Simulation summary

- Cu-Al compound CuAl7 in Cm, indium-for-aluminum substitution (next to 8 Al and 4 Cu), 1/42 substitution: r2SCAN ΔE_sub 0.71 eV
- Sc-Ni-In compound Sc3Ni2In4 in P-6, cadmium-for-indium substitution (11-fold site), 1/12 substitution: r2SCAN ΔE_sub 0.24 eV
- NaBiZr2O6 (sodium bismuth zirconium oxide) in C2/m, neutral oxygen vacancy (3-fold site), 30-atom host supercell, chemical potentials taken from the elemental phases: HSE06 energy of formation 4.27 eV
- VPt2SSe5 in Cm: r²SCAN+D3(BJ) maximum site-projected spin moment 1.266 Bohr magnetons